Computed values

zinc-blende boron phosphide (F4̄3m) by r²SCAN → net magnetization 0.00 Bohr magnetons per atom
K₂Be₃SiAs₄ (C222) by r²SCAN → net magnetization 0.00 Bohr magnetons per atom
TiP₂Se₂S₄ (Fdd2) by r²SCAN → net magnetization 0.00 Bohr magnetons per atom
Th2Te (P63/mmc) by r²SCAN → net magnetization 0.00 Bohr magnetons per atom